First-principles data

water attack facilitated by H3PO4(aq) on the SiN_x model cluster Si(NH2)2(OH)-N(SiH3)2 with rupture of the Si–N bond, 3 additional explicit H₂O, etchant at 1 mol L⁻¹, associative reaction path by ωB97M-V/SMD//B3LYP-D4 (remark: this method missed its lab check) -> Gibbs free energy of intermediate 7 (adduct) relative to the separated reactants at 25 °C -4.7 kJ/mol, Gibbs energy of the eighth transition state relative to the separated reactants (H transfer, 25 °C) 3.2 kJ/mol, Gibbs energy of the eighth intermediate relative to the separated reactants (adduct, 25 °C) -33.2 kJ/mol, Gibbs energy of the ninth transition state relative to the separated reactants (Si-N breaks, 25 °C) -21.7 kJ/mol, ΔG of the product complex vs. separated reactants (25 °C) -75.7 kJ/mol
water attack facilitated by H3PO4(aq) on the SiN_x model cluster Si(NH2)F2-NHSiH3 with rupture of the Si–N bond, 3 additional explicit H₂O, etchant at 1 mol L⁻¹, associative reaction path by r²SCAN-D4/SMD//B3LYP-D4 (remark: this method missed its lab check) -> Gibbs free energy of intermediate 7 (adduct) relative to the separated reactants at 25 °C -64.2 kJ/mol, Gibbs energy of the eighth transition state relative to the separated reactants (Si-N breaks, 25 °C) -17.3 kJ/mol, ΔG of the product complex vs. separated reactants (25 °C) -72.9 kJ/mol